DFT results

Calculations on SiMe3(NMe2) adsorbed on hydroxylated anatase TiO2(001), with 4.7 terminal OH per nm² (coverage 0.78 per nm², intact) with ωB97M-V//r2SCAN+rVV10 (remark: not checked against measurements; the real surface's reconstruction is left out; at best metastable, as a reacted form is lower in r2SCAN+rVV10) yield an adsorption energy (negative if bound) of -1.05 eV. Calculations on CH3CH2CH3 adsorbed on Cu(111) with detailed balance with unit sticking on rev-vdW-DF2 (remark: this method missed its lab check on binding energies) yield a log₁₀ of the desorption rate coefficient in s⁻¹ at 200 °C of 12.1, a log₁₀ of the desorption rate coefficient in s⁻¹ at 300 °C of 12.5 and a log₁₀ of the desorption rate coefficient in s⁻¹ at 400 °C of 12.7. Calculations on a B-for-N substitution (BN) in scandium aluminum nitride ScAl7N8 (Cm, #8) (an ordered alloy, on the 2a site with 4 Al neighbours at a mean 1.94 Å) with HSE06 yield a B–N nearest-neighbour bond length for charge +4 of 1.48 Å, a boron displacement from the lattice site in the +4 charge state of 1.89 Å, a B–Al nearest-neighbour bond length for charge +1 of 2.18 Å, a boron displacement from the lattice site in the +1 charge state of 0.03 Å, a B–Al nearest-neighbour bond length for charge 0 of 2.11 Å and a boron displacement from the lattice site in the 0 charge state of 0.04 Å. Calculations on an isolated neutral Cr–Cu atom pair (lowest electronic state found, relative to the separate atoms) with scalar-relativistic MP2 (remark: not checked against measurements) yield an interaction energy at a separation of 0.25 Å of 7562.7 eV, an interaction energy at a separation of 0.3 Å of 4880.5 eV, an interaction energy at a separation of 0.35 Å of 3327.5 eV, an interaction energy at a separation of 0.4 Å of 2368.3 eV, an interaction energy at a separation of 0.45 Å of 1648.2 eV and an interaction energy at a separation of 0.5 Å of 1152.0 eV. With LAK on r2SCAN geometries, we obtain for the 36 In atoms in amorphous 3:1:2 indium-gallium-zinc oxide (defect-free, quenched sample 4) (remark: such values missed their lab check, which had only other elements; a learned potential made the glass) an overall mean magnitude of the ¹¹⁵In NMR quadrupolar coupling C_Q of 218 MHz, an average absolute ¹¹⁵In NQCC (C_Q) across the 16 sites bonded to 5 O atoms of 241 MHz and an average absolute ¹¹⁵In NQCC (C_Q) across the 19 sites bonded to 6 O atoms of 192 MHz. With r²SCAN, we obtain for vacant O site near the boundary between non-crystalline HfO2 and non-crystalline In3GaZn2O8 (1.4 Å into the amorphous HfO2 from interface 2, total charge +2, reaction: H in the O vacancy + H on a nearby anion → the vacancy + H2) (remark: one path at one site in one model; the H2 is bound to the site; an end point may not be fully relaxed; may include a change elsewhere in the stack; the path dips below its start; only H's modes are counted; not checked against measurements) a zero-point vibrational energy (ZPVE) correction to the forward barrier height, with H of -0.101 eV, a ZPE correction to the forward barrier (D) of -0.071 eV, a ΔZPE‡_rev (H) of -0.023 eV, a zero-point contribution to the barrier of the back reaction with deuterium of -0.016 eV, a ΔE_ZPE (reaction, H) of -0.078 eV and a change in reaction energy due to zero-point energy, deuterated of -0.055 eV. With r²SCAN, we obtain for an O atom (bonded to 1 In, 1 Ga and 1 Zn; 3.16 Å from the defect) at interstitial H (charge -1; as H on metal; nearest metals In at 1.9 Å, In at 1.9 Å, In at 2.9 Å, Zn at 3.3 Å and Ga at 3.4 Å) in amorphous In-Ga-Zn oxide (In:Ga:Zn = 2:1:1) (remark: such values missed their lab check; a learned potential made the glass; usually not the lowest form at this charge) a ¹⁷O C_Q of 4.78 MHz and an EFG tensor asymmetry of 0.48. Calculations on one B atom filling a single Si vacancy in the uppermost plane of the Co/Si-terminated CoSi (100) facet with RPBE on rescaled rev-vdW-DF2 geometries (remark: the same calculation in rev-vdW-DF2 missed its lab check on pure metals; the clean slab may be magnetic) yield a B-on-Si defect formation energy E_f (chemical potentials: gas-phase BH3 − 3/2 H2 for B, elemental solid for Si) of 0.48 eV. With PBEsol, we obtain for intermetallic YCu (Pm-3m, #221) (r2SCAN structure) an average Fermi velocity of 6.10 ×10⁵ m/s. Calculations on the reaction MoCl5(g) + 5/6 (CH3)2NNH2(g) → Mo(s) + 5/3 HCN(g) + 5 HCl(g), per Mo atom deposited with r2SCAN+rVV10//rev-vdW-DF2 (remark: this method missed its lab check, putting depositions too far uphill) yield an E_elec(products) − E_elec(reactants) of 3.62 eV, a Gibbs reaction energy at 200 °C, all gases at 1 bar each of -0.21 eV, a Gibbs reaction energy at 300 °C, all gases at 1 bar each of -0.88 eV and a Gibbs reaction energy at 400 °C, all gases at 1 bar each of -1.55 eV. With r2SCAN+rVV10, we obtain for the band of the symmetric C-H stretch of CH3 bonded to N (2 modes per cell) at the reacting site after the step O-H* + SiMe2(NMe2)2 → O-SiMe2(NMe2)* + HNMe2 on α-Al2O3(0001) (hydroxylated, bridging OH: 15.3 nm⁻²) (1.4 nm² cell) (remark: such values missed their lab check in r2SCAN+rVV10; the product may have lower forms) a harmonic vibrational frequency (intensity-weighted average) of 2943 cm-1, a Morse-corrected vibrational frequency of 2807 cm-1 and a harmonic frequency with H replaced by D of 2117 cm-1. Calculations on gaseous SFCl⁺ (doublet, cation of: chlorofluorosulfur) with ωB97X-D3(BJ) yield a mode 1 harmonic frequency (3 modes sorted low to high) of 327 cm-1, a mode 2 harmonic frequency (3 modes sorted low to high) of 681 cm-1 and a mode 3 harmonic frequency (3 modes sorted low to high) of 957 cm-1. With HSE06, we obtain for Cl_O in a-Ga2O3 (at an O site originally bonded to Ga at 1.86 Å, Ga at 1.86 Å, Ga at 1.89 Å) (remark: a learned potential made the glass; not checked against measurements; one site in one model; may include the glass's own relaxation; includes a lasting rearrangement of the glass) a (+1/-1) CTL below the CBM of -0.04 eV. Calculations on the aqueous cleavage of the Si-H bond of Si(BH3⁻)(SiH3)(OH)-H (a cluster model of silicon with boron) by HF (3 further explicit waters, etchant at 1 mol/L, associative path) with ωB97M-V/SMD//B3LYP-D4 (remark: this method missed its lab check) yield an overall free-energy barrier ΔG‡ (25 °C, largest climb from the reactants or any earlier minimum) of 109.4 kJ/mol, a lg(k/s⁻¹) per bond from Eyring theory at 25 °C and c(etchant) = 1 mol/L of -6.4 and a log_10 of the per-bond second-order Eyring rate constant (M⁻¹ s⁻¹) at 25 °C in the dilute limit of -6.4. Calculations on the 4-formula-unit SrTiO3 perovskite supercell with 3 Ba substituted for Sr (lowest arrangement found, (110) film clamped to the lattice of SrRuO3, space group Pmm2, pseudocubic axes a ≤ b, single domain at 0 K and fixed strain) with r2SCAN+rVV10 with PBEsol's Born charges and ε∞ (remark: this method missed its lab check; for one orientation of the dopants; the cell is polar, so this may be a frozen ferroelectric's response; omits the quantum motion that keeps real SrTiO3 non-polar) yield a lowest principal value of the static dielectric constant κ of 46.4, a middle eigenvalue of ε_static of 63.7 and a maximum static dielectric eigenvalue ε_max of 238. Calculations on a single Mo atom on free-standing 1L 1H-MoS2 with one S vacancy in the upper face at ε = +6% (biaxial tension) with HSE06+rVV10 on r2SCAN+rVV10 geometries (remark: not checked against measurements; a trap on the path costs more to leave; assumes that the spin changes freely; leaving the opening costs more) yield an activation energy for passing through the sheet from above, starting from the landing site of 0.09 eV and a penetration barrier from below, relative to the landing site of 0.88 eV. With DD-PBE0, we obtain for Cl-doped amorphous In-Ga-O (one Cl_O, In:Ga = 1:1) (at an O site originally bonded to Ga at 1.88 Å, Ga at 1.90 Å, In at 2.18 Å) (remark: a learned potential made the glass; not checked against measurements; one site in one model; may include the glass's own relaxation) a (+1/-1) CTL below the CBM of -0.41 eV. Calculations on I_Se in free-standing monolayer 2H-MoSe2 with r2SCAN+rVV10 (remark: such values missed their lab check) yield a (+1/0) CTL above the VBM of 0.98 eV, a donor ionization energy (+1/0) of 0.59 eV, an absolute (+1/0) transition level (vacuum level = 0) of -4.60 eV, an acceptor ionization energy (0/-1) of 1.69 eV, a (0/-1) CTL below the CBM of -0.12 eV and an absolute (0/-1) transition level (vacuum level = 0) of -3.89 eV. Calculations on an antipolar Pbca ZrO2 (100) slab in vacuum (6 cation layers) (indexed on a 10.1 × 5.3 × 5.1 Å cell, with 1 HCl taken up on each face per 27 Å² cell) with r2SCAN+rVV10 (remark: not checked against measurements) yield a bulk-referenced out-of-plane strain between cation planes 1 and 2 (labeled from the surface, two-face average) of 0.3 %, a bulk-referenced out-of-plane strain between cation planes 2 and 3 (labeled from the surface, two-face average) of 0.1 % and a bulk-referenced out-of-plane strain between cation planes 3 and 4 (labeled from the surface, two-face average) of 0.0 %. With binary-encounter-Bethe (BEB) theory on Hartree-Fock orbitals with an ωB97M-V threshold, we obtain for gaseous PbOCl2 (name: dichlorooxolead) (remark: not checked against measurements; too low, as an outer core shell is left out) a total electron-impact ionization cross section at 12 eV of 0.215 Å², a total electron-impact ionization cross section at 15 eV of 1.20 Å², a total electron-impact ionization cross section at 20 eV of 3.80 Å², a total electron-impact ionization cross section at 30 eV of 7.29 Å², a total electron-impact ionization cross section at 50 eV of 10.2 Å² and a total electron-impact ionization cross section at 70 eV of 10.7 Å². With HSE06 on r2SCAN geometries, we obtain for a Zn atom (bonded to 4 O; 3.74 Å from the defect) at an O vacancy (charge +2; the missing O was bonded to 1 In and 3 Zn; nearest metals Zn at 1.9 Å, In at 2.1 Å, Zn at 2.2 Å, Zn at 3.1 Å and Zn at 3.2 Å) in amorphous indium zinc oxide with an atomic In:Zn ratio of 1:1 (remark: such values missed their lab check; a learned potential made the glass) a C_Q (e²qQ/h) of ⁶⁷Zn of -15.8 MHz. Calculations on gaseous CoCl2(NH2) (name: amidodichlorocobalt) with CCSD(T)//ωB97X-D3(BJ) (remark: not checked against measurements) yield a vertical ionization energy of 9.89 eV, an adiabatic IP of 9.71 eV, a vertical electron affinity (VEA) of 3.27 eV and an adiabatic electron affinity EA_ad of 3.50 eV. Calculations on RuCl4 adsorption on Ru/Si-terminated CsCl-type RuSi(110) with optB88-vdW//rev-vdW-DF2 (remark: the same calculation in rev-vdW-DF2 missed its lab check) yield an adsorption energy E_ads (negative = bound) of -4.27 eV and an E_f [reference phases: Ru(s), HCl(g), H2(g)] of -2.63 eV. With ωB97X-D3(BJ), we obtain for gaseous FeCp2 (name: bis(cyclopentadienyl)iron) a Hirshfeld charge of the iron atom of 0.07 e and a Hirshfeld partial charge on each cyclopentadienyl group of -0.03 e. With HSE06 on r2SCAN+rVV10 geometries, we obtain for Pca2₁ HfO2 (clamped to the polar phase's (111) plane at -2% biaxial strain, in its own lowest orientation) (remark: not checked against measurements) a HOMO energy relative to the polar Pca2_1 film, anion-aligned of 0.00 eV and a CBM position referenced to the CBM of the polar Pca21 film, using anion alignment of 0.00 eV. With HSE06, we obtain for intermetallic LiIrAl2 (Fm-3m, #225) (r2SCAN structure) a specific Sharvin conductance, (001) plane of 0.895 ×10¹⁵ S/m², a specific Sharvin conductance, (110) plane of 0.884 ×10¹⁵ S/m² and a specific Sharvin conductance, (111) plane of 0.877 ×10¹⁵ S/m². With r²SCAN, we obtain for Ta3S2 (Aem2) (r2SCAN structure, axes c < a < b) (remark: its Fermi surface is small, so slight doping could change this greatly) a specific Sharvin conductance, (001) plane of 0.0301 ×10¹⁵ S/m², a specific Sharvin conductance, (100) plane of 0.0326 ×10¹⁵ S/m², a specific Sharvin conductance, (010) plane of 0.0109 ×10¹⁵ S/m², a specific Sharvin conductance, (110) plane of 0.0303 ×10¹⁵ S/m², a specific Sharvin conductance, (101) plane of 0.0328 ×10¹⁵ S/m² and a specific Sharvin conductance, (011) plane of 0.0291 ×10¹⁵ S/m². Calculations on a Zn atom (with a share of the trapped electrons; neighbours O at 1.98, 2.00 and 2.07 Å; nearest metal Ga at 2.35 Å; 5.37 Å from the defect) at an O vacancy holding one H (charge -1; as H on metal; the missing O was bonded to 2 Ga and 1 Zn; nearest metals Zn at 1.6 Å, Ga at 1.8 Å, Zn at 3.0 Å, Ga at 3.2 Å and Zn at 3.3 Å) in amorphous Ga-Zn oxide (Ga:Zn = 1:2) with HSE06 ΔSCF on r2SCAN geometries (remark: not checked against measurements; a learned potential made the glass; metals trap two of the electrons, and in HSE06 such forms are almost never as stable as charge +1; without the cell's charged background, about 0.2 eV higher per unit of positive charge) yield a ΔBE(Zn 2p) relative to the Zn mean in the defect-free film of -0.23 eV. With ωB97M-V//r2SCAN+rVV10, we obtain for EtNH2 adsorbed on bare Si(100), with buckled dimers (p(2×2)) (coverage 0.85 per nm², intact) (remark: the same calculation in r2SCAN+rVV10 missed its lab check) an adsorption energy (negative if bound) of -2.13 eV. Calculations on gaseous AlH2(CF3) with PBE0-D3(BJ) yield a permanent dipole moment of 2.35 D, an energy of the highest occupied molecular orbital of -8.79 eV, a computed ε_LUMO − ε_HOMO of 6.57 eV, a zero-point vibrational energy of 69.1 kJ/mol, a standard-state entropy at 298 K of 336 J/(mol K) and a harmonic wavenumber of the most intense infrared absorption of 756 cm-1. With LC-ωPBE-D3(BJ)/SMD//B3LYP-D4, we obtain for the H3PO4-induced splitting of the Si–N bond in a water-solvated silicon nitride cluster (Si(NH2)3-N(SiH3)2) (3 further explicit waters, etchant at 1 mol/L, associative path) (remark: this method missed its lab check) a G(product complex) − G(separated reactants) at 25 °C of -105.1 kJ/mol. Calculations on the gas-phase dissociation GeH3Me → GeH3 + CH3 with PBE0-D3(BJ)//ωB97X-D3(BJ) (remark: not checked against measurements) yield a bond strength (BDE, 0 K) of 3.24 eV.